Computed values

[r2SCAN+D3(BJ)] WV2S2Se4 [P3m1]: net magnetic moment μ = 0.22 μ_B/atom
[hybrid DFT (HSE06)] Sn5SSe3Te [I4mm, tetragonal], under uniaxial strain of +2% in the [001] direction: avg. transverse strain εT = -0.153 %
[PET-MAD-S 1.6 (machine-learned potential)] SnTa4C2S [P-6m2, hexagonal]: lowest zone-center optical phonon frequency (negative if imaginary) = 54.62 1/cm
[DFT (r2SCAN)] Pd2AuAgSn4 [P-3m1], +1.5% uniaxial strain along [0001], other dimensions held (remark: doubtful): E_strain = 1.778 meV per atom